r2SCAN predicts that LaRb<sub>2</sub>F<sub>6</sub> (P-62m) has an electrons per atom (filled shells, Rb 4p) of 6.0, a band centre from the Fermi level (filled shells, Rb 4p) of -6.61 eV, an electrons per atom (filled shells, La 5d) of 0.9, a band centre from the Fermi level (filled shells, La 5d) of -1.81 eV, an electrons per atom (filled shells, La 4f) of 0.2 and a band centre from the Fermi level (filled shells, La 4f) of -1.13 eV. r2SCAN predicts that ZrFe6Ge6 (P6/mmm) has an electrons per atom (filled shells, Ge 4p) of 3.0 and a band centre from the Fermi level (filled shells, Ge 4p) of -4.08 eV. r2SCAN predicts that MgCoRhSi (F-43m) has an electrons per atom (filled shells, Co 3d) of 8.1, a band centre from the Fermi level (filled shells, Co 3d) of -1.86 eV, an electrons per atom (filled shells, Rh 4d) of 8.6, a band centre from the Fermi level (filled shells, Rh 4d) of -3.29 eV, an electrons per atom (filled shells, Si 3p) of 3.2 and a band centre from the Fermi level (filled shells, Si 3p) of -4.55 eV. r2SCAN gives Ga<sub>3</sub>NiLa<sub>2</sub> (Cm) an electrons per atom (filled shells, La 5d) of 2.2, a band centre from the Fermi level (filled shells, La 5d) of -2.19 eV, an electrons per atom (filled shells, La 4f) of 0.2, a band centre from the Fermi level (filled shells, La 4f) of -1.31 eV, an electrons per atom (filled shells, Ni 3d) of 8.8 and a band centre from the Fermi level (filled shells, Ni 3d) of -1.44 eV. r2SCAN gives Al<sub>3</sub>BC (P6<sub>3</sub>/mmc) an electrons per atom (filled shells, Al 3p) of 1.6, an electrons per atom (filled shells, B 2p) of 3.2, a band centre from the valence band top (filled shells, B 2p) of -3.26 eV, an electrons per atom (filled shells, C 2p) of 3.9 and a band centre from the valence band top (filled shells, C 2p) of -4.22 eV. r2SCAN predicts that Sn<sub>4</sub>RuNiCa<sub>2</sub> (Amm2) has an electrons per atom (filled shells, Ni 3d) of 9.0, a band centre from the Fermi level (filled shells, Ni 3d) of -1.89 eV, an electrons per atom (filled shells, Ru 4d) of 7.8, a band centre from the Fermi level (filled shells, Ru 4d) of -1.93 eV, an electrons per atom (filled shells, Sn 5s) of 1.5 and a band centre from the Fermi level (filled shells, Sn 5s) of -7.65 eV. r2SCAN predicts that NaLiRhO3 (C2/m) has an electrons per atom (filled shells, Rh 4d) of 7.0, a band centre from the Fermi level (filled shells, Rh 4d) of -3.38 eV, an electrons per atom (filled shells, O 2p) of 5.0 and a band centre from the Fermi level (filled shells, O 2p) of -3.71 eV. r2SCAN gives MnHf<sub>4</sub>Sb<sub>2</sub> (I4/mcm) an electrons per atom (filled shells, Hf 5d) of 3.1, a band centre from the Fermi level (filled shells, Hf 5d) of -2.12 eV, an electrons per atom (filled shells, Mn 3d) of 5.7, a band centre from the Fermi level (filled shells, Mn 3d) of -2.26 eV, an electrons per atom (filled shells, Sb 5s) of 1.5 and a band centre from the Fermi level (filled shells, Sb 5s) of -9.81 eV. r²SCAN+U gives PuLi<sub>2</sub>K<sub>2</sub>O<sub>4</sub> (C2/m) an electrons per atom (filled shells, K 3p) of 5.9, a band centre from the valence band top (filled shells, K 3p) of -13.80 eV, an electrons per atom (filled shells, Pu 6d) of 1.5, a band centre from the valence band top (filled shells, Pu 6d) of -3.21 eV, an electrons per atom (filled shells, Pu 5f) of 4.9 and a band centre from the valence band top (filled shells, Pu 5f) of -1.05 eV. r2SCAN gives Pt<sub>3</sub>Ca<sub>2</sub>Ge<sub>5</sub> (Ibam) an electrons per atom (filled shells, Pt 5d) of 9.0, a band centre from the Fermi level (filled shells, Pt 5d) of -4.06 eV, an electrons per atom (filled shells, Ge 4s) of 1.5, a band centre from the Fermi level (filled shells, Ge 4s) of -8.88 eV, an electrons per atom (filled shells, Ge 4p) of 3.0 and a band centre from the Fermi level (filled shells, Ge 4p) of -3.73 eV. r2SCAN predicts that KPrS<sub>2</sub>O<sub>8</sub> (P-1) has an electrons per atom (filled shells, K 3p) of 6.0, a band centre from the valence band top (filled shells, K 3p) of -10.38 eV, an electrons per atom (filled shells, Pr 5d) of 1.1, a band centre from the valence band top (filled shells, Pr 5d) of -3.75 eV, an electrons per atom (filled shells, S 3p) of 1.2 and a band centre from the valence band top (filled shells, S 3p) of -5.97 eV. r2SCAN gives Ga<sub>2</sub>Ir<sub>3</sub>La<sub>3</sub> (Cmcm) an electrons per atom (filled shells, Ga 4s) of 1.1, a band centre from the Fermi level (filled shells, Ga 4s) of -6.81 eV, an electrons per atom (filled shells, Ga 4p) of 1.9 and a band centre from the Fermi level (filled shells, Ga 4p) of -3.20 eV. r2SCAN gives RbP4N7 (Pnma) an electrons per atom (filled shells, Rb 4p) of 6.0, a band centre from the valence band top (filled shells, Rb 4p) of -9.29 eV, an electrons per atom (filled shells, P 3p) of 1.5, a band centre from the valence band top (filled shells, P 3p) of -7.30 eV, an electrons per atom (filled shells, N 2p) of 4.3 and a band centre from the valence band top (filled shells, N 2p) of -3.88 eV. r2SCAN predicts that In<sub>2</sub>PtRhBa (P4/nmm) has an electrons per atom (filled shells, Ba 5p) of 5.9, a band centre from the Fermi level (filled shells, Ba 5p) of -13.40 eV, an electrons per atom (filled shells, Rh 4d) of 8.6, a band centre from the Fermi level (filled shells, Rh 4d) of -1.81 eV, an electrons per atom (filled shells, Pt 5d) of 9.2 and a band centre from the Fermi level (filled shells, Pt 5d) of -3.00 eV. r2SCAN gives SrPtRhO6 (P312) an electrons per atom (filled shells, Pt 5d) of 7.3, a band centre from the valence band top (filled shells, Pt 5d) of -4.58 eV, an electrons per atom (filled shells, Rh 4d) of 6.7, a band centre from the valence band top (filled shells, Rh 4d) of -4.34 eV, an electrons per atom (filled shells, O 2p) of 4.8 and a band centre from the valence band top (filled shells, O 2p) of -3.49 eV. r²SCAN+U predicts that NbNi<sub>4</sub>Cu<sub>3</sub>O<sub>12</sub> (Im-3) has an electrons per atom (filled shells, Cu 3d) of 9.2, a band centre from the Fermi level (filled shells, Cu 3d) of -4.13 eV, an electrons per atom (filled shells, Ni 3d) of 8.0, a band centre from the Fermi level (filled shells, Ni 3d) of -3.98 eV, an electrons per atom (filled shells, Nb 4d) of 2.5 and a band centre from the Fermi level (filled shells, Nb 4d) of -4.06 eV. r²SCAN+rVV10 gives P<sub>2</sub>S<sub>3</sub> (P2<sub>1</sub>/c) an electrons per atom (filled shells, P 3p) of 2.9, an electrons per atom (filled shells, S 3p) of 4.3 and a band centre from the valence band top (filled shells, S 3p) of -2.97 eV. r2SCAN gives CuNa<sub>2</sub>SbS<sub>3</sub> (P2<sub>1</sub>/c) an electrons per atom (filled shells, Cu 3d) of 9.7, a band centre from the valence band top (filled shells, Cu 3d) of -1.72 eV, an electrons per atom (filled shells, Sb 5s) of 1.7, a band centre from the valence band top (filled shells, Sb 5s) of -9.11 eV, an electrons per atom (filled shells, Sb 5p) of 2.6 and an electrons per atom (filled shells, S 3p) of 4.9. r2SCAN gives TaCoNi6 (P4/mmm) an electrons per atom (filled shells, Ta 5d) of 4.1, a band centre from the Fermi level (filled shells, Ta 5d) of -3.60 eV, an electrons per atom (filled shells, Co 3d) of 7.6, a band centre from the Fermi level (filled shells, Co 3d) of -2.98 eV, an electrons per atom (filled shells, Ni 3d) of 8.8 and a band centre from the Fermi level (filled shells, Ni 3d) of -2.10 eV. r²SCAN+rVV10 gives TlPaS3 (R-3) an electrons per atom (filled shells, S 3p) of 4.4 and a band centre from the valence band top (filled shells, S 3p) of -2.34 eV. r2SCAN predicts that Cr<sub>3</sub>CsSe<sub>3</sub> (P6<sub>3</sub>/m) has an electrons per atom (filled shells, Cs 5p) of 6.0, a band centre from the valence band top (filled shells, Cs 5p) of -8.92 eV, an electrons per atom (filled shells, Cr 3d) of 4.9, a band centre from the valence band top (filled shells, Cr 3d) of -1.62 eV, an electrons per atom (filled shells, Se 4p) of 4.8 and a band centre from the valence band top (filled shells, Se 4p) of -3.14 eV. r2SCAN gives SnGaIrCa (Cmc2<sub>1</sub>) an electrons per atom (filled shells, Sn 5s) of 1.4, a band centre from the Fermi level (filled shells, Sn 5s) of -7.68 eV, an electrons per atom (filled shells, Sn 5p) of 2.9 and a band centre from the Fermi level (filled shells, Sn 5p) of -3.17 eV. r²SCAN+rVV10 gives C8H6AgN3 (P21/c) an electrons per atom (filled shells, H 1s) of 0.7 and a band centre from the valence band top (filled shells, H 1s) of -6.92 eV. r2SCAN predicts that Sn<sub>4</sub>Ir<sub>2</sub>Rh (R-3m) has an electrons per atom (filled shells, Sn 5p) of 2.5 and a band centre from the Fermi level (filled shells, Sn 5p) of -3.62 eV.